First-principles data

KAsO2 in Pbcm, +2% biaxial strain in the (100) plane by PW91 → strain energy per atom 3.739 meV atom⁻¹, mean in-plane stress σ_∥ (positive = tensile) 1.479 GPa
disodium metasilicate in Cmc21, No. 36, -1% biaxial strain in the (010) plane by PBEsol → strain energy per atom 1.093 meV atom⁻¹, mean in-plane stress σ_∥ (positive = tensile) -1.175 GPa
Ga2PAs in Cm, No. 8, +1.6% uniaxial strain along [001], other dimensions held by GFN1-xTB (tight binding) → strain energy per atom 1.910 meV atom⁻¹, uniaxial stress σ (positive in tension) 1.632 GPa
MgInAlO4 in R3m, +2% uniaxial strain along [1-100], other dimensions held by r²SCAN → strain energy per atom 3.667 meV atom⁻¹, uniaxial stress σ (positive in tension) 5.204 GPa
TaNbO5 in Cm, +4.5% shear strain between [100] and [010] by PBEsol → strain energy per atom 1.651 meV atom⁻¹, shearing stress 0.845 GPa
GeSi3O8 in Pmmm, No. 47, +2.4% biaxial strain in the (001) plane by rigid-ion Morse (force field) → strain energy per atom 19.69 meV atom⁻¹, mean in-plane stress σ_∥ (positive = tensile) 14.61 GPa
calcium sulphate in F-43m, No. 216, -2% uniaxial strain along [111] by r²SCAN → strain energy per atom 0.733 meV atom⁻¹, uniaxial stress σ (positive in tension) -0.440 GPa
Ti3W9Al4 in C2, No. 5, +0.8% biaxial strain in the (001) plane by MACE-MPA-0 (machine-learned potential) → strain energy per atom 2.993 meV atom⁻¹, mean in-plane stress σ_∥ (positive = tensile) 3.774 GPa
hexagonal BaTiO3 in P63/mmc, -1% uniaxial strain along [1-100] by PBE → strain energy per atom 0.938 meV atom⁻¹, uniaxial stress σ (positive in tension) -2.183 GPa
hafnium dioxide in P42/nmc, No. 137, +2% biaxial strain in the (001) plane by optB88-vdW → strain energy per atom 15.44 meV atom⁻¹, mean in-plane stress σ_∥ (positive = tensile) 10.99 GPa
ScTaSbP in P-6m2, No. 187, -2.4% uniaxial strain along [1-100] by PET-OMat-S (machine-learned potential) → strain energy per atom 2.516 meV atom⁻¹, uniaxial stress σ (positive in tension) -1.654 GPa
CuAu-ordered InGaP2, +3% biaxial strain in the (001) plane, other dimensions held by PET-OMat-S (machine-learned potential) → strain energy per atom 18.21 meV atom⁻¹, mean in-plane stress σ_∥ (positive = tensile) 3.856 GPa
half-Heusler ScAuSn in F-43m, No. 216, -1.5% uniaxial strain along [001] by PBEsol → strain energy per atom 1.535 meV atom⁻¹, uniaxial stress σ (positive in tension) -1.491 GPa
BaSnO2 in P4mm, No. 99, -1.5% biaxial strain in the (001) plane by PBE → strain energy per atom 1.610 meV atom⁻¹, mean in-plane stress σ_∥ (positive = tensile) -0.883 GPa
SiGe7 in Amm2, +2.4% shear strain between [100] and [010] by Tersoff (force field) → strain energy per atom 1.831 meV atom⁻¹, shearing stress 1.094 GPa
CaPbTi2O6 in P4mm, +1.5% uniaxial strain along [110] by MACE-MPA-0 (machine-learned potential) → strain energy per atom 1.104 meV atom⁻¹, uniaxial stress σ (positive in tension) 1.775 GPa
Cs2RbF3 in I4/mmm, No. 139, -1.2% biaxial strain in the (110) plane by PBE → strain energy per atom 1.124 meV atom⁻¹, mean in-plane stress σ_∥ (positive = tensile) -0.576 GPa
CdZn2S3 in Imm2, No. 44, -0.5% biaxial strain in the (100) plane by PBEsol → strain energy per atom 0.404 meV atom⁻¹, mean in-plane stress σ_∥ (positive = tensile) -0.635 GPa
SnGeSi6O16 in C2, +1% biaxial strain in the (010) plane by PET-OMat-S (machine-learned potential) → strain energy per atom 0.421 meV atom⁻¹, mean in-plane stress σ_∥ (positive = tensile) 0.414 GPa
CuGaAsBr in I212121, No. 24, -2.25% uniaxial strain along [100], other dimensions held by PW91 → strain energy per atom 2.201 meV atom⁻¹, uniaxial stress σ (positive in tension) -1.265 GPa
Al2CS in R3m, No. 160, -3.6% biaxial strain in the (0001) plane, other dimensions held by PBE → strain energy per atom 38.62 meV atom⁻¹, mean in-plane stress σ_∥ (positive = tensile) -11.83 GPa
Zn2ZrTiO6 in C2/m, No. 12, -2% biaxial strain in the (001) plane by rigid-ion Morse (force field) → strain energy per atom 8.152 meV atom⁻¹, mean in-plane stress σ_∥ (positive = tensile) -5.252 GPa
InGaPAs in P3m1, No. 156, +2% biaxial strain in the (0001) plane by PBE → strain energy per atom 7.580 meV atom⁻¹, mean in-plane stress σ_∥ (positive = tensile) 2.401 GPa
Co3Cu3Sn2 in Pmm2, No. 25, -0.75% uniaxial strain along [010] by MACE-MPA-0 (machine-learned potential) → strain energy per atom 0.287 meV atom⁻¹, uniaxial stress σ (positive in tension) -0.921 GPa
In6PtGe2O9 in Fm-3m, No. 225, +1.5% biaxial strain in the (001) plane, other dimensions held by PBE → strain energy per atom 4.444 meV atom⁻¹, mean in-plane stress σ_∥ (positive = tensile) 3.566 GPa
RhIr3O8 in Cmmm, +2% biaxial strain in the (001) plane, other dimensions held by MACE-MPA-0 (machine-learned potential) → strain energy per atom 12.99 meV atom⁻¹, mean in-plane stress σ_∥ (positive = tensile) 9.006 GPa
Li3CuO3 in P42/mnm, +3% biaxial strain in the (001) plane by PET-OMat-S+D3(BJ) (machine-learned potential) → strain energy per atom 6.524 meV atom⁻¹, mean in-plane stress σ_∥ (positive = tensile) 4.031 GPa
WSSe, sheet, +0.75% biaxial strain in its plane by MACE-MPA-0 (machine-learned potential) → strain energy per atom 1.479 meV atom⁻¹, mean normal membrane stress (tension positive) 1.019 N/m
In2SeS in P-6m2, No. 187, +2% biaxial strain in the (0001) plane by vdW-DF-C09 → strain energy per atom 5.258 meV atom⁻¹, mean in-plane stress σ_∥ (positive = tensile) 1.481 GPa
Co2AgPd in P-6m2, No. 187, -0.8% uniaxial strain along [1-100] by MACE-MPA-0 (machine-learned potential) → strain energy per atom 0.493 meV atom⁻¹, uniaxial stress σ (positive in tension) -1.408 GPa
SnSi5Ge6 in C2, No. 5, +1% biaxial strain in the (010) plane by PET-MAD-S 1.6 (machine-learned potential) → strain energy per atom 1.760 meV atom⁻¹, mean in-plane stress σ_∥ (positive = tensile) 1.196 GPa
CsAu3Se2 in P-3m1, No. 164, -2.25% biaxial strain in the (10-10) plane, other dimensions held by MACE-MPA-0+D3(BJ) (machine-learned potential) → strain energy per atom 4.922 meV atom⁻¹, mean in-plane stress σ_∥ (positive = tensile) -1.299 GPa